P substituting for Ge in SiGe (P3m1) (1 in 18) was studied in GGA-PBE (remark: doubtful: it includes the strain energy of another functional's geometry), where its ΔE_sub equals 0.28 eV.
Within GGA-PBE, trigonal MoWTe2Se2 (P3m1, No. 156) is found to have a calculated largest gap near E_F of 0.721 eV and a calculated energy gap between occupied and unoccupied states of 0.721 eV.